Compound & Symmetry & Case & measured & Method & Remark & Result \\
\hline
NbW$_{4}$CrN$_{6}$ & P-6m2 & alternating spin-up and spin-down (0001) planes & - & r²SCAN & - & calculated density 13.04 g/cm^3; average nearest-neighbor distance 2.161 Å \\
LiNbRuSi & F-43m & - & - & SG4 & - & atomic volume 13.4 Å³/atom \\
Zr$_{3}$TiO$_{8}$ & P-43m & under 7.5 GPa pressure & - & HSE06 & - & lattice constant a 5.012 Å; calculated density 5.928 g/cm^3; average nearest-neighbor distance 1.980 Å; shortest bond length from O to its first coordination sphere 1.843 Å; largest O–ligand distance in the first coordination shell 2.078 Å; volumetric change -2.991 % \\
LaY$_{3}$Ag$_{2}$ & P4/mmm & +2.4% strain applied along the [110] axis & - & r2SCAN+SOC & - & computed VBM–CBM gap 0.00 eV \\
CsKGe$_{2}$P$_{2}$ & P3m1 & - & - & r²SCAN & - & atomic volume 27.0 Å³/atom \\
triclinic CaGe$_{2}$O$_{5}$ & - & biaxial ε$_{∥}$ = -0.75%, (001) plane & - & HSE06 & - & computed VBM–CBM gap 4.72 eV \\
Au2LiSb & P4/mmm & - & - & PET-MAD-S 1.6 (machine-learned potential) & - & elastic stiffness c44 25.77 GPa; polycrystalline Poisson's ratio ν (Hill average) 0.405 \\
MgMn$_{2}$SnO$_{6}$ & R3 & - & - & r²SCAN & - & lattice constant a 5.154 Å; c 13.99 Å; calculated density 5.400 g/cm^3; average nearest-neighbor distance 1.984 Å \\
ZrTi$_{3}$Si$_{3}$Ge & Pm & [100]–[010] shear strain: +3.6% & - & r²SCAN & - & D(E) averaged from about 0.2 eV below to about 0.2 eV above E$_{F}$ 0.363 states/eV per atom; strain energy 5.230 meV atom⁻¹; τ 2.921 GPa \\
Hf$_{3}$NbSe$_{8}$ & P-6m2 & constrained to the Mo$_{3}$NbSe$_{8}$ lattice & - & r²SCAN & - & D(E) averaged from about 0.4 eV below to about 0.4 eV above E$_{F}$ 0.351 states/eV per atom \\
trigonal Se & - & [11-20]–[0001] shear strain: +1.5% & unstrained Se (trigonal, P3121): hole mass = 1.4 m_e (density-of-states) & mBJ & doubtful & harmonic average of the effective mass of holes over crystal directions 0.603 m0 \\
LaNiO$_{6}$Br & P312 & spin spiral, turn angle 120° & - & LDA & doubtful: this method may have relaxed the cell to another structure than the given one & total magnetic moment per atom 0.00 μ_B/atom \\